Calculated properties

## aqueous conversion of [Fe(C6H4O2)(OH)(H2O)2]⁻ (trigonal bipyramidal, quintet, ligand bound by 2 phenolic O) to [Fe(C6H4O2)(OH)(H2O)3]⁻ (octahedral, quintet, ligand bound by 2 phenolic O), balanced by liquid water; ligand, in any protonation state: catecholate
ωB97M-V/SMD//B3LYP-D4 with 12 explicit outer waters and a learned potential's vibrations results
remark: not checked against measurements; unsure by about 10 kJ/mol
standard Gibbs energy change at 25 °C: 7.0 kJ mol⁻¹

## aqueous conversion of [WF4(OH)(H2O)]⁻ (octahedral, triplet) to [WF4(OH)(H2O)]⁻ (octahedral, singlet)
r2SCAN-D4/SMD//B3LYP-D4 with no outer waters results
remark: not checked against measurements
standard Gibbs energy change at 25 °C: 91.2 kJ mol⁻¹

## aqueous conversion of [Y(C4H5O6)(H2O)6]²⁺ (dodecahedral, singlet, ligand bound by 1 alcohol OH and 1 carboxyl O, protonated at alcohol O, carboxyl O and coordinated alcohol O) to [Y(C4H5O6)(H2O)7]²⁺ (dodecahedral, singlet, ligand bound by 1 carboxyl O, protonated at alcohol O ×2 and carboxyl O), balanced by liquid water; ligand, in any protonation state: L-tartrate
PBE0-D3(BJ)/SMD//B3LYP-D4 with no outer waters results
remark: not checked against measurements
standard Gibbs energy change at 25 °C: 25.9 kJ mol⁻¹

## aqueous conversion of [Ti(C2O4)(H2O)4]⁺ (octahedral, doublet, ligand bound by 2 carboxyl O) to [Ti(C2HO4)(OH)(H2O)4]⁺ (octahedral, doublet, ligand bound by 1 carboxyl O, protonated at carboxyl O), balanced by liquid water; ligand, in any protonation state: oxalate
r2SCAN-D4/SMD//B3LYP-D4 with no outer waters results
remark: not checked against measurements
standard Gibbs energy change at 25 °C: 26.4 kJ mol⁻¹

## aqueous conversion of [Ge(C7H5O3)(OH)3(H2O)] (trigonal bipyramidal, singlet, ligand bound by 1 carboxyl O, protonated at phenolic O) to [Ge(C7H4O3)(OH)2(H2O)] (trigonal bipyramidal, singlet, ligand bound by 1 carboxyl O and 1 phenolic O), balanced by liquid water; ligand, in any protonation state: salicylate
ωB97M-V/SMD//B3LYP-D4 with no outer waters results
remark: not checked against measurements
standard Gibbs energy change at 25 °C: -3.9 kJ mol⁻¹

## aqueous conversion of [Mn(C6H4O2)2(H2O)]²⁻ (distorted trigonal bipyramidal, sextet, ligand bound by 4 phenolic O) to [Mn(C6H4O2)2]²⁻ (tetrahedral, sextet, ligand bound by 4 phenolic O), balanced by liquid water; ligand, in any protonation state: catecholate
ωB97M-V/SMD//B3LYP-D4 with no outer waters results
remark: not checked against measurements
standard Gibbs energy change at 25 °C: -5.6 kJ mol⁻¹

## aqueous conversion of [NiF4(H2O)2]⁻ (octahedral, doublet) to [NiF4(H2O)]⁻ (square pyramidal, doublet), water in the balanced reaction taken as liquid
ωB97M-V/SMD//B3LYP-D4 with no outer waters results
remark: not checked against measurements
standard Gibbs energy change at 25 °C: 14.4 kJ mol⁻¹

## the aqueous conversion of [Al(C2H4NO2)(H2O)4]²⁺ (octahedral, singlet, ligand bound by 1 amine N and 1 carboxyl O) to [Al(C2H5NO2)(OH)(H2O)3]²⁺ (trigonal bipyramidal, singlet, ligand bound by 1 carboxyl O, protonated at amine N), balanced by liquid water; ligand, in any protonation state: glycinate
PBE0-D3(BJ)/SMD//B3LYP-D4 with no outer waters results
remark: not checked against measurements
standard Gibbs energy change at 25 °C: 19.5 kJ mol⁻¹

## aqueous conversion of [Ce(C4H4O6)(OH)(H2O)4]⁺ (dodecahedral, singlet, ligand bound by 1 alcohol OH and 2 carboxyl O, protonated at alcohol O and coordinated alcohol O) to [Ce(C4H4O6)(OH)(H2O)4]⁺ (pentagonal bipyramidal, singlet, ligand bound by 1 alcohol O and 1 carboxyl O, protonated at alcohol O and carboxyl O), ligand, in any protonation state: L-tartrate
LC-ωPBE-D3(BJ)/SMD//B3LYP-D4 with no outer waters results
remark: not checked against measurements
standard Gibbs energy change at 25 °C: 1.6 kJ mol⁻¹

## aqueous conversion of [Ru(C2O4)3]³⁻ (octahedral, doublet, ligand bound by 6 carboxyl O) to [Ru(C2O4)3(H2O)]³⁻ (octahedral, doublet, ligand bound by 5 carboxyl O), balanced by liquid water; ligand, in any protonation state: oxalate
ωB97M-V/SMD//B3LYP-D4 with no outer waters results
remark: not checked against measurements
standard Gibbs energy change at 25 °C: 33.1 kJ mol⁻¹

## the aqueous conversion of [Y(C2H7O7P2)(H2O)6]²⁺ (square antiprismatic, singlet, ligand bound by 2 phosphoryl O, protonated at alcohol O and phosphoryl O ×3) to [Y(C2H7O7P2)(H2O)8]²⁺ (capped square antiprismatic, singlet, ligand bound by 1 phosphoryl O, protonated at alcohol O and phosphoryl O ×3), balanced by liquid water; ligand, in any protonation state: 1-hydroxyethane-1,1-diphosphonate
LC-ωPBE-D3(BJ)/SMD//B3LYP-D4 with no outer waters results
remark: not checked against measurements
standard Gibbs energy change at 25 °C: 37.2 kJ mol⁻¹

## the aqueous conversion of [Cd(CH2N5)2(H2O)4] (distorted octahedral, singlet, ligand bound by 2 ring N) to [Cd(CH2N5)2(H2O)2] (tetrahedral, singlet, ligand bound by 2 ring N), balanced by liquid water; ligand, in any protonation state: 5-aminotetrazolate
ωB97M-V/SMD//B3LYP-D4 with no outer waters results
remark: not checked against measurements
standard Gibbs energy change at 25 °C: 9.2 kJ mol⁻¹